Simulation summary

rock-salt titanium nitride, vanadium replacing Ti
functional: r2SCAN
remark: not checked against measurements
isotropic elastic dipole (positive for lattice expansion): -1.4 eV

Ag [Fm-3m], Zr on Ag's site
functional: PBEsol
remark: this method missed its lab check
isotropic elastic dipole (positive for lattice expansion): 3.7 eV

Nb [Im-3m], Ga on Nb's site
functional: PBEsol
remark: this method missed its lab check
isotropic elastic dipole (positive for lattice expansion): -3.5 eV

B2 nickel monoaluminide [Pm3̄m], W replacing Al (W(Al))
functional: PBEsol
remark: not checked against measurements
isotropic elastic dipole (positive for lattice expansion): 5.0 eV

diamond cubic Si [Fd-3m], Os on Si's site, in its lowest form at each charge
functional: HSE06
triply degenerate eigenvalue of the elastic dipole tensor (q = 0, > 0 for dilatation of the crystal): -1.1 eV

NiSi2 [Fm-3m], Si on Ni's site
functional: PBEsol
remark: not checked against measurements
isotropic elastic dipole (positive for lattice expansion): 9.0 eV

Pt [Fm-3m], Ti on Pt's site
functional: PBEsol
remark: this method missed its lab check
isotropic elastic dipole (positive for lattice expansion): -1.5 eV

zinc-blende gallium arsenide [F4̄3m], Ga vacancy (V(Ga)), ground-state configuration in each charge state
functional: HSE06
elastic dipole P at charge -3, Fermi level at the valence band maximum, with P_ij = P δ_ij (positive for expansion of the host): -6.1 eV

zinc-blende gallium phosphide [F4̄3m], Ti replacing Ga (Ti(Ga)), ground-state configuration in each charge state
functional: HSE06
remark: not checked against measurements
elastic dipole P at charge +1, Fermi level at the valence band maximum, with P_ij = P δ_ij (positive for expansion of the host): 3.0 eV

3C-silicon carbide [F4̄3m], Mn in an interstitial position (Mnᵢ), most stable configuration on the diffusion path
functional: HSE06
remark: not checked against measurements
elastic dipole P at charge +2, Fermi level at the valence band maximum, with P_ij = P δ_ij (positive for expansion of the host): 18.1 eV

rock-salt titanium carbide [Fm3̄m], C vacancy (V(C))
functional: RPBE
remark: not checked against measurements
isotropic elastic dipole (positive for lattice expansion): 1.3 eV

Ni [Fm-3m], interstitial O, in the lowest form on its migration path
functional: PBEsol
remark: a rival form or path lies close; the same calculation in RPBE missed its lab check
isotropic elastic dipole (positive for lattice expansion): 16.5 eV